Calculations on CaMgGe (space group P-62m) (+2.4% uniaxial strain along [0001]) with DFT-LDA yield a spectral reflectance at 589 nm of 59.70 %, a 589 nm refractive index of 4.218, an absorption index k at 589 nm of 3.826, a 193 nm refractive index of 0.789 and an absorption index k at 193 nm of 1.832.
With DFT (PBEsol), we obtain for Mo₃Pt₃Co₂ (space group Pmm2, no. 25) (shear strain of +3% between the [001] and [100] directions) a D(E) averaged from about 0.2 eV below to about 0.2 eV above EF of 0.989 states/eV per atom, a DOS spin polarization near EF of -20.19 %, a maximum spin magnetic moment on a single atom of 1.399 μB, an E(ε) − E(0) of 4.416 meV atom⁻¹ and a τ of 3.376 GPa.
Calculations on MgSn₄Se₅ (space group R3̄m, no. 166) with PET-OMat-S (machine-learned potential) yield a volume per atom of 26.5 A^3/atom.
Calculations on BaCoC2O6 (space group R-3m) (spins alternating (0001) planes) with r2SCAN meta-GGA yield a mass per unit volume of 4.316 g/cc and an average nearest-neighbor distance ⟨dNN⟩ of 1.527 angstrom.
With DFT-LDA, we obtain for MnRhCoGe (space group F-43m) (+2% uniaxial strain along [111], other dimensions held) a D(E) averaged from about 0.2 eV below to about 0.2 eV above EF of 0.364 states/eV per atom, a mean carrier speed at the Fermi energy of 4.763 10⁵ m/s, a DOS spin polarization near EF of 43.73 %, a maximum spin magnetic moment on a single atom of 3.286 μB, a spin-orbit-induced magnetic anisotropy energy (positive for an easy axis) of 0.016 meV atom⁻¹ and a magneto-crystalline anisotropy energy (MAE) per volume (positive values favour an easy axis) of 0.211 MJ/m³.
With DFT (PBEsol), we obtain for MgPt₅Al₄ (space group P4/mmm, no. 123) (remark: without LO-TO splitting) a top zone-centre optical mode of 338 cm-1.
Calculations on TeBiCl (space group P3m1) with PBEsol+D3 (remark: doubtful: it relaxed to a cell whose proportions differ from the given one's by over 8%) yield a volume per atom of 30.4 A^3/atom.
With SOGGA11, we obtain for Ca₂LaYAl₄Si₄ (space group C2/m, no. 12) (remark: doubtful: it includes the strain energy of another functional's geometry) an E_f of -0.58 eV/atom.
Calculations on Ne (space group Im3̄m, no. 229) with rVV10 yield a conduction-band effective mass of 0.75 m0. Measurements on Ne (solid, Fm-3m) find an electron mass of 0.5 m_e (from Wannier series of methyl iodide impurity, impurity absorption spectra).
With r2SCAN meta-GGA, we obtain for Mn₅Ir₄ (space group I4/mmm, no. 139) (remark: not the ground state) a D(E) averaged from about 0.2 eV below to about 0.2 eV above EF of 0.769 states/eV per atom, a DOS spin polarization near EF of 38.79 % and a maximum spin magnetic moment on a single atom of 2.994 μB.
With rev-vdW-DF2, we obtain for Zr₂TiWS₈ (space group P3̄m1, no. 164) a volume per atom of 20.2 A^3/atom.
With r2SCAN meta-GGA, we obtain for NbV₄Rh (space group F4̄3m, no. 216) (uniaxial strain ε = -1.5% along [001]) a D(E) averaged from about 0.2 eV below to about 0.2 eV above EF of 1.213 states/eV per atom, an E(ε) − E(0) of 1.745 meV atom⁻¹ and a uniaxial stress (tension positive) of -2.629 GPa.
Calculations on XeC2O4F2 (space group C2/m) (at 0.5 GPa) with HSE06+D3(BJ) yield a calculated minimum vertical band gap of 5.494 eV.
Calculations on CrGeF₄ (space group C2/c, no. 15) (at p = 3 GPa) with BEEF-vdW yield a net spin moment of 0.67 μ_B/atom.
With DFT (PBEsol), we obtain for CsRb₄CuSb₂ (space group R3̄m, no. 166) a volume per atom of 39.3 A^3/atom.
With r2SCAN meta-GGA, we obtain for ordered Sn₀.₂₅Ge₀.₇₅O₂ (space group C2/m, no. 12) (uniaxial strain ε = +1% along [100]) a harmonic mean of the directional hole effective masses of 1.369 m0, an E(ε) − E(0) of 0.493 meV atom⁻¹ and a uniaxial stress (tension positive) of 1.811 GPa.
Calculations on PbHgSe₂ (space group Pmc2₁, no. 26) with MACE-MPA-0 (machine-learned potential) yield a volume per atom of 34.6 A^3/atom.
With PET-OMat-S (machine-learned potential), we obtain for Co₃Ge₂S₂ (space group R3̄m, no. 166) a C44 of 71.06 GPa, a ν (Hill average) of 0.252, a longitudinal wave velocity of the polycrystalline aggregate of 5.420 km s⁻¹, an aggregate shear-wave velocity VS of 3.122 km s⁻¹ and a Debye temperature from elastic wave velocities of 428.8 K.
With HSE06+D3, we obtain for C₁₆H₂₄Br₄CuN₂ (space group C2, no. 5) a net spin moment of 0.02 μ_B/atom.
With HSE03, we obtain for BaLi₄Sb₂ (space group R3̄m, no. 166) (shear strain of +4.5% between the [0001] and [112̄0] directions) a calculated band gap of 0.79 eV.
Calculations on V₄AuAlC₂ (space group P6̄m2, no. 187) with DFT (PBEsol) (remark: without LO-TO splitting) yield a top zone-centre optical mode of 728 cm-1.
With PET-OMat-S (machine-learned potential), we obtain for MgVSbO₆ (space group Cm, no. 8) a lowest Γ-point phonon frequency excluding acoustic modes (imaginary reported as negative) of 72.76 cm-1.
Calculations on Eu₂H₃Cl (space group P3̄m1, no. 164) ((0001) plane strained biaxially by +2.4%, remaining dimensions unchanged) with r2SCAN meta-GGA yield a maximum spin magnetic moment on a single atom of 6.777 μB, an E(ε) − E(0) of 6.533 meV atom⁻¹ and a half-trace of the in-plane stress tensor (compression negative) of 2.624 GPa.
With DFT (PBEsol), we obtain for Sr₂RhZn (space group R3m, no. 160) a volume per atom of 31.3 A^3/atom.
Calculations on BaMgAg2Ta2O8 (space group P-3) with WC (remark: doubtful: it includes the strain energy of another functional's geometry) yield an E_f of -2.23 eV/atom.
With DFT (PBEsol), we obtain for Rh₂CoIn (space group I4/mmm, no. 139) a D(E) averaged from about 0.2 eV below to about 0.2 eV above EF of 1.414 states/eV per atom, a mean carrier speed at the Fermi energy of 2.243 10⁵ m/s, a DOS spin polarization near EF of -57.18 %, a Hill-averaged shear modulus GH of 51.55 GPa, an E_VRH of 142.3 GPa and a C11 of 228.9 GPa.
Calculations on Na₂HgMnCl₆ (space group R3, no. 146) (FM ordering) with HSE06 hybrid DFT yield a calculated band gap of 2.73 eV.
Calculations on Sr2SiO4 (space group I4/mmm) with vdW-DF-C09 yield a lowest Γ-point phonon frequency excluding acoustic modes (imaginary reported as negative) of 152.2 cm-1.
Calculations on GeSi4C (space group P3m1) with r²SCAN+rVV10 yield a D(E) averaged from about 0.4 eV below to about 0.4 eV above EF of 0.214 states/eV per atom.
Calculations on ordered Mg₀.₈Hg₀.₂S (space group R3̄m, no. 166) with B3PW91 yield a calculated minimum vertical band gap of 2.635 eV and a median optical transition energy of 7.516 eV.
Calculations on hcp Fe with HSEsol yield a calculated band gap of 0.00 eV. As measured, Fe (Im-3m) has a band gap of 0 eV (a metal, no gap).
Calculations on ScGaAl₂O₆ (space group P3̄m1, no. 164) (uniaxial strain ε = -3% along [0001]) with r2SCAN meta-GGA yield an average lateral strain of 0.844 %.